Task: estimate the r2SCAN+SOC result for MgMnPt4Ga2 [No. 12].
Answer: magnetic anisotropy constant K 1.15 MJ/m³, magnetocrystalline anisotropy energy 0.86 meV per magnetic atom and magnetocrystalline anisotropy field μ₀H_A 6.8 T

Q: What does r2SCAN with HSE06 band edges give for Nb on Ti's site in Mg4TiN4 [P-1] (remark: further charges may be stable)?
A: The (1+/0) thermodynamic transition level above the valence band edge is 2.74 eV and the (1+/0) thermodynamic transition level below the conduction band edge is 0.04 eV.

Q: What does r2SCAN+SOC give for Y2Co3Si [No. 194]?
A: The Y orbital moment for magnetization along the c axis is -0.006 Bohr magnetons and the μ_orb of Y (spins ∥ a) is -0.014 Bohr magnetons.

Task: estimate the HSE06+SOC result for Bi4Te3S3 [R3m].
Answer: 300 K thermoelectric power (TEP) without doping 11 μV/K, 600 K thermoelectric power (TEP) without doping 0 μV/K and 900 K thermoelectric power (TEP) without doping -17 μV/K

Task: estimate the DFT (r2SCAN) result for PdAu2Sb4 [C2/m].
Answer: electric field gradient V_zz at Au 8.81 ×10²¹ V/m² and η_Q(Au) 0.57

Q: What does r2SCAN+rVV10 give for monolayer HfSe2 on Al(110)?
A: The vacuum level shift on adding the 2D layer is 0.827 eV.

Task: estimate the r2SCAN with HSE06 band edges result for the Nb_Ti defect in rhombohedral barium titanate (in the growth regime where the defect forms most readily) (remark: further charges may be stable).
Answer: E_form at the VBM (q = +1) -3.25 eV

Q: What does r2SCAN+SOC give for YCrC2 [No. 194]?
A: The magnetic anisotropy constant K is 0.0097 MJ/m³ and the magnetocrystalline anisotropy energy is 0.0029 meV per magnetic atom.